At the r²SCAN level, RhSbS (space group Pca2₁) shows a bulk modulus of 132 GPa.
According to r²SCAN, Pt2AuIn (space group P4/mmm) has a bulk modulus of 191 GPa.
According to r2SCAN+U+rVV10, cobalt tantalum fluoride (CoTa₂F₁₂) (space group P1̄) has a bulk modulus of 25 GPa.
According to r2SCAN+U, MgCrSF₅ (space group P1̄) has a bulk modulus of 53 GPa.
According to r²SCAN, D024 TiPd₃ has a bulk modulus of 198 GPa.
At the r²SCAN level, cobalt tantalum sulfide (Co₂Ta₉S₆) (space group P6̄2m) shows a bulk modulus of 138 GPa.
According to r²SCAN, La₄CuZn intermetallic (space group P4/mmm) has a bulk modulus of 36 GPa.
At the r²SCAN level, Sr₂PrSbO₆ (space group P2₁/c) shows a bulk modulus of 134 GPa.
According to r2SCAN+rVV10, strontium yttrium telluride (Sr₄YTe₅) (space group I4/m) has a bulk modulus of 42 GPa.
According to r²SCAN, Ti₆IrPt intermetallic (space group Pm3̄) has a bulk modulus of 170 GPa.
According to r²SCAN, CaAg12 (space group I4/mmm) has a bulk modulus of 87 GPa.
At the r2SCAN+U level, strontium iron oxide (Sr₂Fe₂O₅) (space group Fmmm) shows a bulk modulus of 122 GPa.
According to r²SCAN, BaMn₂AsP (space group I4mm) has a bulk modulus of 52 GPa.
According to r²SCAN, Ti3C2 (space group Fddd) has a bulk modulus of 183 GPa.
According to r²SCAN, Sc4Cu2AuAl (space group R-3m) has a bulk modulus of 96 GPa.
According to r2SCAN+rVV10, CaLaAgTeSe2 (space group Cmcm) has a bulk modulus of 39 GPa.
At the r2SCAN+rVV10 level, LiIn(IO₃)₄ (space group P1̄) shows a bulk modulus of 40 GPa.
According to r²SCAN, palladium indium telluride (Pd₆InTe₂) (space group P6̄2m) has a bulk modulus of 125 GPa.
At the r2SCAN+rVV10 level, gold tin phosphide (AuSn₄P₂) (space group C2/m) shows a bulk modulus of 61 GPa.
According to r²SCAN, ZrCo2B2 (space group I4/mmm) has a bulk modulus of 244 GPa.
According to r2SCAN+U, rutile manganous fluoride has a bulk modulus of 94 GPa. Experimentally, it has a bulk modulus of 86 GPa.
According to r²SCAN, V₅W₄Pd intermetallic (space group P4/mmm) has a bulk modulus of 236 GPa.
According to r²SCAN, Y₃As₂P (space group P3̄m1) has a bulk modulus of 84 GPa.
At the r2SCAN+rVV10 level, Ga2TeSe2 (space group Cc) shows a bulk modulus of 32 GPa.